Calculated properties

bare Si(100), with buckled dimers (p(2×2)) versus amorphous Si3N4 with 4.3 NH2 and 4.3 NH per nm², initial uptake of SnCl4 with no inhibitor, precursor at 10 Pa by transition-state theory on r2SCAN+rVV10 (no better than guessing on published processes) (remark: this method missed its lab check on sticking probabilities; first steps on ideal surfaces, not a film's selectivity; one patch of a glass that a learned potential made; the slab has a lower form; this approach missed its lab check on selectivity; uptake on bare Si may be too high) => log10[r_uptake(bare Si)/r_uptake(Si₃N₄)] at 250 °C 0.0, log10[r_uptake(bare Si)/r_uptake(Si₃N₄)] at 400 °C 0.0, log10[r_uptake(bare Si)/r_uptake(Si₃N₄)] at 550 °C 0.2